Computed values

TPSS run on AlB2P3 [P3m1], +1.5% uniaxial strain along [0001] (remark: doubtful: the gap is so narrow that the bands may be crossed or inverted) finished: theoretical smallest direct gap = 1.527 eV
DD-r2SCANH run on epsilon-Bi2O3 [Pccn], +3% biaxial strain in the (100) plane, other dimensions held finished: theoretical smallest direct gap = 4.029 eV; vs expt.: unstrained Bi2O3 (β, tetragonal, P-421c): band gap 2.58 eV